Calculations on NbEuO$_3$ (space group Pm$\bar{3}$m) with DFT-PBE yield a formation energy from the elements of -2.77 eV/atom.
Calculations on Pb$_2$Au$_2$Ba (space group P4/nmm) (spin-restricted) with DFT (r2SCAN) yield a crystallographic density D$_x$ of 10.97 g/cm³, an atomisation energy per atom of 3.44 eV/atom and a total DOS at the Fermi energy of 0.46 per eV per atom.
With r2SCAN+rVV10, we obtain for CuCo2InTe4 (space group I-42m) a maximum magnetic moment on an individual atom of 2.19 Bohr magnetons, a volume magnetization μ$_{0M}$ of 0.00 T and a FM stabilisation energy against the most favourable competing order of -170 meV per magnetic atom.
Calculations on BiAuTe2 (space group P3m1) with r2SCAN+rVV10 yield a net magnetic moment μ of 0.00 Bohr magnetons per atom.
Calculations on LuAcCl6 (space group P312) with r2SCAN+rVV10 yield a formation energy from the elements of -2.67 eV/atom.
With r2SCAN+rVV10, we obtain for AgI$_4$Br$_5$ (space group C2) an average volume per atom of 33.8 Å³/atom.
With DFT (r2SCAN), we obtain for Mo$_2$PbO$_6$ (space group P4/mmm) a computed bandgap of 0.00 eV.
Calculations on MoSBr (space group F$\bar{4}$3m) (temperature: 300) with Boltzmann equation in PBEsol yield a directionally averaged lattice thermal conductivity κ$_l$ at 300 K from the phonon BTE with PBEsol force constants of 6.60 W m-1 K-1.
Calculations on VTeI (space group F$\bar{4}$3m) with hybrid DFT (HSE06) yield a computed bandgap of 0.95 eV.
Calculations on Hf2CCl2 (space group P-3m1) with r2SCAN+rVV10 yield a crystallographic density D$_x$ of 8.25 g/cm³, a decomposition energy ΔE$_d$ (compound minus competing phases) of -81 meV per atom, an atomisation energy per atom of 6.47 eV/atom and a total DOS at the Fermi energy of 0.22 per eV per atom.
With DFT (r2SCAN), we obtain for Y3UN4 (space group I4/mmm) a maximum magnetic moment on an individual atom of 1.43 Bohr magnetons, a volume magnetization μ$_{0M}$ of 0.18 T and a FM stabilisation energy against the most favourable competing order of 10 meV per magnetic atom.
With DFT (r2SCAN), we obtain for RuCr$_2$Ge (space group F$\bar{4}$3m) a formation energy from the elements of -0.09 eV/atom.
With hybrid DFT (HSE06), we obtain for CuLi$_5$S$_3$ (space group Pm) a computed smallest direct gap of 3.19 eV.
With r2SCAN+U, we obtain for ferberite (FeWO4) (space group P2/c) a net magnetic moment μ of 0.00 Bohr magnetons per atom.
With DFT-PBE, we obtain for Ni$_5$Co$_2$La$_2$B$_6$ (space group C2/m) a maximum magnetic moment on an individual atom of 0.26 Bohr magnetons, a volume magnetization μ$_{0M}$ of 0.00 T, an absolute value of the spin polarization at E$_F$ of 0.0 % and a FM stabilisation energy against the most favourable competing order of -1 meV per magnetic atom.
With PBE0, we obtain for monoclinic YO$_2$H a formation energy from the elements of -2.77 eV/atom.
With DFT-PBE, we obtain for MnP-type IrSi (space group Pnma) a net magnetic moment μ of 0.00 Bohr magnetons per atom.
Calculations on SnHgK$_2$Te$_4$ (space group I$\bar{4}$2m) with r2SCAN+rVV10 yield a decomposition energy ΔE$_d$ (compound minus competing phases) of -24 meV per atom.
With DFT (r2SCAN), we obtain for CoSiP (space group Pmn2$_1$) a rigidity modulus of 94.6 GPa and a Young's modulus of 239 GPa.
Calculations on CsSiF$_5$ (space group Pnma) with DFT (r2SCAN) yield an average volume per atom of 16.2 Å³/atom.
With DFT (r2SCAN), we obtain for KRbTe (space group P6$_3$/mmc) a crystallographic density D$_x$ of 3.50 g/cm³, a decomposition energy ΔE$_d$ (compound minus competing phases) of 26 meV per atom and an atomisation energy per atom of 2.49 eV/atom.
Calculations on Cu$_2$FeTi$_2$ (space group I4/mmm) with DFT-PBEsol yield a crystallographic density D$_x$ of 7.25 g/cm³ and a total DOS at the Fermi energy of 0.71 per eV per atom.
With DFT (r2SCAN), we obtain for Sm3MgC (space group Pm-3m) a crystallographic density D$_x$ of 6.06 g/cm³, a decomposition energy ΔE$_d$ (compound minus competing phases) of 37 meV per atom and a total DOS at the Fermi energy of 0.77 per eV per atom.
Calculations on Mn$_2$CeSi$_2$ (space group I4/mmm) with DFT (r2SCAN) yield an average volume per atom of 17.6 Å³/atom.